WC predicts that a freestanding sheet of Sb₂SeTe₂ (uniaxially strained by +1.5% along a shortest lattice vector) has a calculated smallest direct gap of 0.786 eV.